sodium azide (No. 140) by vdW-DF-cx -> Debye temperature derived from elastic moduli 412.4 K
In3Ti (No. 139) by DFT-PBEsol -> Debye temperature derived from elastic moduli 295.8 K